First-principles data

[PBE+D3] ordered Cs₀.₅K₀.₅MgF₃ (space group Fm-3m, no. 225): volume = 14.3 Å^3/atom
[PET-OMat-S (machine-learned potential)] AgCo (space group P6₃/mmc, no. 194): volume = 14.5 Å^3/atom
[PBE+D3(BJ)] NbSSe (space group P6₃mc, no. 186): volume = 20.0 Å^3/atom
[PET-OMAD-S (machine-learned potential)] gamma-germanium nitride (space group Fd-3m, no. 227): volume = 9.9 Å^3/atom